{"formula": "CuAuF6", "sg": "#148", "case": "shear strain of +1.5% between the [0001] and [11-20] directions", "xc": "r2SCAN", "lowest zone-center optical phonon frequency (negative if imaginary) [1/cm]": 73.95}